Simulation summary

crystal; space group; case; theory; H2O adsorption energy (HSE06) [eV]; NH3 adsorption energy (HSE06) [eV]; HSE06-calculated ΔΔE_ads(H2O − NH3) [eV]
YMoO3; Pnma; (121) surface; the study of adsorption in HSE06 (starting from r2SCAN's structures); -1.32; -1.49; 0.17
GaSiO3; P-31m; (10-11) surface; the study of adsorption in HSE06 (starting from r2SCAN's structures); -1.23; -1.49; 0.26
NiO; Fm-3m; (100) surface, slab: large; the study of adsorption in HSE06 (starting from r2SCAN's structures); -0.42; -0.56; 0.13
RuB2; Pmmn; (110) surface, slab: large; the study of adsorption in HSE06 (starting from r2SCAN's structures); -0.58; -1.32; 0.74
lithium lanthanum tungstate (LiLaW2O8); #2; (100) face; the study of adsorption in HSE06 (starting from r2SCAN's structures); -0.80; -0.80; 0.00